{"compound": "wurtzite ZnO", "space_group": "P63mc", "system": "vacancy of O next to a vacancy of Zn, charge 0, atom: O with 3 Zn at 1.88 to 1.89 Å, 2.1 Å from the defect", "method": "PBEsol ΔSCF on r²SCAN geometries", "remark": "such values missed their lab check", "EB(O 1s) − EB(O 1s, perfect crystal) [eV]": -1.12}
{"compound": "reduced-density amorphous InGaZnO4 (ρ = 5.24 g cm⁻³)", "system": "O atom (of a hydroxyl; neighbours Zn at 2.04 Å (which has 4 O), Zn at 2.18 Å (5 O), In at 2.24 Å (5 O); H at 0.968 Å; 0.97 Å from the defect) at interstitial H (charge -1; as a hydroxyl; nearest metals Zn at 2.5 Å, In at 2.7 Å, Zn at 2.7 Å, Ga at 3.0 Å and Zn at 3.2 Å)", "method": "LAK ΔSCF on r²SCAN geometries", "remark": "a learned potential made the glass; metals trap two of the electrons, and in HSE06 such forms are almost never as stable as charge +1; includes a lasting rearrangement of the glass; without the cell's charged background, about 0.2 eV higher per unit of positive charge", "O 1s core-level binding energy shift relative to the O average in the defect-free film [eV]": 1.38}
{"compound": "amorphous In-Ga-O with In:Ga = 1:5", "system": "O atom (neighbours Ga at 1.84 Å (which has 4 O), Ga at 1.90 Å (5 O), Ga at 2.00 Å (5 O)), defect-free, quenched sample 2", "method": "LAK ΔSCF on r²SCAN geometries", "remark": "not checked against measurements; a learned potential made the glass", "O 1s core-level binding energy shift relative to the O average in the defect-free film [eV]": 0.00}
{"compound": "amorphous In-Ga-Zn oxide (In:Ga:Zn = 5:1:6)", "system": "O atom (neighbours Zn at 1.96 Å (which has 3 O), Zn at 1.97 Å (4 O), In at 2.11 Å (5 O), In at 2.16 Å (5 O); 2.71 Å from the defect) at an O vacancy (charge 0; the missing O was bonded to 2 In and 2 Zn; nearest metals Zn at 1.7 Å, In at 1.8 Å, In at 2.0 Å, Zn at 2.4 Å and Zn at 3.1 Å)", "method": "LAK ΔSCF on r²SCAN geometries", "remark": "not checked against measurements; a learned potential made the glass", "O 1s core-level binding energy shift relative to the O average in the defect-free film [eV]": 0.85}
{"compound": "pristine Mo(110)", "system": "O atom (bonded to C, and to 2 Mo of the surface) of intact adsorbed MeCHO, coverage 0.89 per nm²", "method": "PBEsol ΔSCF on r²SCAN+rVV10 geometries", "remark": "not checked against measurements", "core-level O 1s binding-energy shift (relative to O bonded to C in gaseous MeCHO, after adding the adsorbate-free surface's work function) [eV]": -2.39}
{"compound": "amorphous Al2O3 layer on the ZnO(11-20) substrate", "system": "O atom (bonded to 2 Al at 1.71 to 1.77 Å with an angle of 135°; 3.0 Å into the amorphous Al2O3 from the interface) in a stack", "method": "HSE06 ΔSCF", "remark": "atoms' shifts narrowly missed their lab check; one small model of the interface; includes this model's interface dipole", "ΔEB(O 1s) referenced to the average line position inside the ZnO [eV]": -0.86}
{"compound": "hydroxylated (-111) surface of monoclinic HfO2 with 2.3 terminal and 2.3 bridging OH groups per nm²", "system": "O atom (in C12H15HfO; bonded to H and Hf, and to Hf of the surface; donating an H bond to O) of the adsorbed product of the step O-Hf(MeCp)2(OMe)* + H2O → O-Hf(MeCp)2(OH)* + MeOH (earlier: Hf(MeCp)2Me(OMe) binds at O-H and loses Me as CH4), coverage 0.76 per nm²", "method": "r²SCAN ΔSCF on r²SCAN+rVV10 geometries", "remark": "not checked against measurements; the product may have lower forms", "shift in O 1s core ionisation energy relative to oxygen attached to 2 H in H2O gas [eV]": -2.95, "initial-state contribution to the O 1s core-level shift relative to O bonded to 2 H in gas-phase H2O [eV]": 0.56, "final-state term of ΔBE(O 1s) vs. gas-phase H2O (reference O bonded to 2 H) [eV]": -3.51}
{"compound": "pristine Rh(111)", "system": "O atom (bonded to H and C, and to Rh of the surface) of intact adsorbed MeOH, coverage 1.01 per nm²", "method": "RPBE ΔSCF on r²SCAN+rVV10 geometries", "remark": "not checked against measurements", "core-level O 1s binding-energy shift (relative to O bonded to H and C in gaseous MeOH, after adding the adsorbate-free surface's work function) [eV]": -1.16}
{"compound": "amorphous SiO2 on amorphous InGaZnO4", "system": "O atom (bonded to 1 H at 0.99 Å, 1 Ga at 1.89 Å, 1 In at 2.15 Å and 1 Zn at 2.27 Å; bonded to the added H; 1.4 Å into the amorphous InGaZnO4 from the interface) at an O vacancy with added 2 H (charge +2; 1.0 Å into the amorphous SiO2 from the interface) in a stack", "method": "r²SCAN ΔSCF on HSE06 geometries", "remark": "atoms' shifts narrowly missed their lab check; one small model of the interface; includes a wider rearrangement of the stack", "O 1s XPS peak shift toward higher binding energy from the average position inside the amorphous InGaZnO4 before the defect is introduced [eV]": 1.81}
{"compound": "Si(001)–SiO2 interface model 2", "system": "O atom (bonded to 2 Si at 1.62 to 1.64 Å with an angle of 137°; 2.7 Å from the defect's centre; 0.6 Å into the amorphous SiO2 from the interface) at interstitial H (charge +1; 1.9 Å into the Si from the interface) in a stack", "method": "HSE06 ΔSCF", "remark": "atoms' shifts narrowly missed their lab check; one small model of the interface", "O 1s binding energy shift with respect to the same atom without the defect [eV]": 0.89}
{"compound": "a-SiO2 with F coverage of 4.1 nm⁻²", "system": "O atom (in Cl3MoO; bonded to Mo) of reacted MoOCl4 (split into Cl3MoO (on O) and Cl (on Si)), coverage 0.69 per nm²", "method": "r²SCAN ΔSCF on r²SCAN+rVV10 geometries", "remark": "not checked against measurements; one small patch, and a learned potential made the glass; the surface is metastable, as it has a lower form; other products may be lower", "O 1s binding energy minus that of O bonded to Mo in gaseous MoOCl4 [eV]": -0.70, "initial-state term of ΔEB(O 1s) relative to O attached to Mo in MoOCl4 gas [eV]": -0.03, "final-state contribution to the O 1s core-level shift relative to O bonded to Mo in gas-phase MoOCl4 [eV]": -0.67}
{"compound": "amorphous Ga2O3", "system": "O atom (neighbours Ga at 1.84 Å (which has 4 O), Ga at 1.90 Å (5 O), Ga at 1.91 Å (3 O); 3.06 Å from the defect) at an O vacancy (charge 0; the missing O was bonded to 3 Ga; nearest metals Ga at 1.5 Å, Ga at 1.7 Å, Ga at 2.2 Å, Ga at 3.3 Å and Ga at 3.5 Å)", "method": "LAK ΔSCF on r²SCAN geometries", "remark": "not checked against measurements; a learned potential made the glass", "O 1s core-level binding energy shift relative to the O average in the defect-free film [eV]": 0.01}
{"compound": "SiO2 on Si0.75Ge0.25(001) strained to Si", "system": "O atom (bonded to 2 Si at 1.64 to 1.65 Å with an angle of 152°; 1.5 Å from the defect's centre; 1.0 Å into the amorphous SiO2 from the interface) at a Ge vacancy (charge 0; 0.5 Å into the Si0.75Ge0.25 from the interface) in a stack", "method": "r²SCAN ΔSCF on HSE06 geometries", "remark": "atoms' shifts narrowly missed their lab check; one small model of the interface; the alloy is an ordered stand-in; atoms move off their sites", "O 1s binding energy shift with respect to the same atom without the defect [eV]": 0.21}
{"compound": "bilayer of a-Hf0.5Zr0.5O2 on top of a-SiO2", "system": "O atom (bonded to 2 Si at 1.63 Å with an angle of 130°; 5.9 Å into the amorphous SiO2 from the interface) in a stack", "method": "PBEsol ΔSCF on HSE06 geometries", "remark": "atoms' shifts narrowly missed their lab check; one small model of the interface; includes this model's interface dipole", "O 1s chemical shift from the average binding energy in the bulk-like region of the amorphous Hf0.5Zr0.5O2 [eV]": 1.95, "O 1s BE shift due to initial-state effects, relative to the average BE inside the a-Hf0.5Zr0.5O2 layer [eV]": 0.22, "final-state screening component of the O 1s XPS shift from the mean line in the bulk-like region of the amorphous Hf0.5Zr0.5O2 [eV]": 1.73}
{"compound": "pristine (-111) facet of m-ZrO2", "system": "O atom (bonded to C, and to Zr of the surface; O-C 1.17 Å, O-surface Zr 2.44 Å; one of 2 alike) of intact adsorbed Mo(CO)6, coverage 0.75 per nm²", "method": "PBEsol ΔSCF on r²SCAN+rVV10 geometries", "remark": "not checked against measurements", "core-level O 1s binding-energy shift (relative to O bonded to C in gaseous hexacarbonylmolybdenum) [eV]": -1.82}
{"compound": "amorphous 1:3:6 indium-gallium-zinc oxide", "system": "O atom (of a hydroxyl; neighbours Zn at 1.95 Å (which has 4 O), Zn at 2.00 Å (4 O), Zn at 2.33 Å (5 O); H at 0.976 Å; 0.98 Å from the defect) at interstitial H (charge -1; as a hydroxyl; nearest metals Zn at 2.3 Å, Zn at 2.4 Å, Ga at 2.4 Å, Zn at 2.7 Å and Zn at 2.9 Å)", "method": "LAK ΔSCF on r²SCAN geometries", "remark": "a learned potential made the glass; metals trap two of the electrons, and in HSE06 such forms are almost never as stable as charge +1; without the cell's charged background, about 0.2 eV higher per unit of positive charge", "O 1s core-level binding energy shift relative to the O average in the defect-free film [eV]": 1.60}
{"compound": "Ir(111) with a quarter monolayer of O adsorbed at fcc hollows in a (2×2) pattern", "system": "O atom (in C3H5O; bonded to C, and to Ir of the surface) of reacted EtCOOH (split into C3H5O (on Ir and O) and OH (on Ir)), coverage 0.98 per nm²", "method": "PBEsol ΔSCF on r²SCAN+rVV10 geometries", "remark": "not checked against measurements; other products may be lower", "core-level O 1s binding-energy shift (relative to O bonded to C in gaseous EtCOOH, after adding the adsorbate-free surface's work function) [eV]": -1.14}
{"compound": "amorphous Ga-Zn-O with Ga:Zn = 1:5", "system": "O atom (neighbours Zn at 1.92 Å (which has 4 O), Zn at 1.93 Å (3 O), Zn at 2.00 Å (4 O), Zn at 2.03 Å (3 O); 2.46 Å from the defect) at an O vacancy holding one H (charge +1; as H on metal; the missing O was bonded to 4 Zn; nearest metals Zn at 1.7 Å, Zn at 2.1 Å, Zn at 2.7 Å, Zn at 2.7 Å and Ga at 3.2 Å)", "method": "HSE06 ΔSCF on r²SCAN geometries", "remark": "not checked against measurements; a learned potential made the glass; without the cell's charged background, about 0.2 eV higher per unit of positive charge", "O 1s core-level binding energy shift relative to the O average in the defect-free film [eV]": 0.44}
{"compound": "bilayer of a-Al2O3 on top of a-In3GaZn2O8", "system": "O atom (bonded to 1 H at 0.98 Å, 1 Zn at 1.99 Å and 1 In at 2.15 Å; bonded to the added H; 1.5 Å into the amorphous In3GaZn2O8 from the interface) at an O vacancy with added 2 H (charge +4; 2.0 Å into the amorphous In3GaZn2O8 from the interface) in a stack", "method": "PBEsol ΔSCF on HSE06 geometries", "remark": "atoms' shifts narrowly missed their lab check; one small model of the interface; includes a wider rearrangement of the stack; the passivant doesn't stay bonded at the defect; a final state kept from drawing electrons into an empty level", "O 1s XPS peak shift toward higher binding energy from the average position inside the amorphous In3GaZn2O8 before the defect is introduced [eV]": 1.91, "initial-state component of the O 1s binding-energy shift, referenced to the average peak position inside the pristine a-In3GaZn2O8 [eV]": 1.10, "O 1s final-state shift, referenced to the mean peak position in the interior of the pristine amorphous In3GaZn2O8 [eV]": 0.81}
{"compound": "amorphous 10:1:1 indium-gallium-zinc oxide", "system": "O atom (of a hydroxyl; neighbours In at 2.08 Å (which has 5 O), In at 2.20 Å (6 O), In at 2.58 Å (7 O); H at 0.990 Å; 0.99 Å from the defect) at interstitial H (charge -1; as a hydroxyl; nearest metals In at 2.6 Å, In at 2.7 Å, In at 2.7 Å, In at 2.8 Å and In at 2.9 Å)", "method": "r²SCAN ΔSCF", "remark": "a learned potential made the glass; it may ionize in a larger cell; metals trap two of the electrons, and in HSE06 such forms are almost never as stable as charge +1; without the cell's charged background, about 0.2 eV higher per unit of positive charge", "O 1s core-level binding energy shift relative to the O average in the defect-free film [eV]": 0.45}
{"compound": "In2O3 with an amorphous structure", "system": "O atom (neighbours In at 2.08 Å (which has 5 O), In at 2.11 Å (5 O), In at 2.24 Å (6 O), In at 2.29 Å (7 O); 2.52 Å from the defect) at interstitial H (charge -1; as H on metal; nearest metals In at 1.9 Å, In at 2.0 Å, In at 2.8 Å, In at 2.8 Å and In at 3.3 Å)", "method": "LAK ΔSCF on r²SCAN geometries", "remark": "not checked against measurements; a learned potential made the glass; usually not the lowest form at this charge; without the cell's charged background, about 0.2 eV higher per unit of positive charge", "O 1s core-level binding energy shift relative to the O average in the defect-free film [eV]": -0.50}
{"compound": "bilayer of a-ZrO2 on top of a-SiO2", "system": "O atom (bonded to 2 Si at 1.63 Å with an angle of 130°; 5.9 Å into the amorphous SiO2 from the interface) in a stack", "method": "PBEsol ΔSCF on HSE06 geometries", "remark": "atoms' shifts narrowly missed their lab check; one small model of the interface; includes this model's interface dipole", "O 1s chemical shift from the average binding energy in the bulk-like region of the amorphous ZrO2 [eV]": 1.99, "O 1s BE shift due to initial-state effects, relative to the average BE inside the a-ZrO2 layer [eV]": 0.22, "final-state screening component of the O 1s XPS shift from the mean line in the bulk-like region of the amorphous ZrO2 [eV]": 1.77}
{"compound": "a-Al2O3 between two TiN(001) contacts", "system": "O atom (bonded to 3 Al at 1.74 to 1.82 Å; 3.9 Å into the amorphous Al2O3 from the electrode's outer plane) in a stack", "method": "r²SCAN ΔSCF", "remark": "atoms' shifts narrowly missed their lab check; one small model of the interface; the stack has a lower, rebuilt form; the shift's zero is unsure by a few tenths of an eV", "core-level shift (CLS) of O 1s from its mean binding energy in amorphous Al2O3 between 3 and 5.5 Å from the metal [eV]": 0.01}
{"compound": "Si(100)-2×1 surface saturated with H–Si–Si–OH dimers, all oriented the same way within a row", "system": "O atom (in MoO2; bonded to Mo; one of 2 alike) of the adsorbed product of the step O-H* + O-MoO2Cl* → (O)2MoO2* + HCl (earlier: MoO2Cl2 binds at O-H and loses Cl as HCl), coverage 0.85 per nm²", "method": "r²SCAN ΔSCF on r²SCAN+rVV10 geometries", "remark": "not checked against measurements; the product may have lower forms; less sure, as electrons probably drifted into a level that the hole pulls down", "O 1s binding energy minus that of O bonded to Mo in gaseous MoO2Cl2 [eV]": -3.24, "final-state contribution to the O 1s core-level shift relative to O bonded to Mo in gas-phase MoO2Cl2 [eV]": -1.82}